Q: What does PBEsol+D3(BJ) give for stishovite (SiO2) (P42/mnm)?
A: The E − E(Ama2) is -17.98 meV/atom.

Q: What does PET-OMat-S (machine-learned potential) give for B2 W<sub>0.5</sub>Mo<sub>0.5</sub> (#221)?
A: The E − E(Ama2) is -105.7 meV/atom.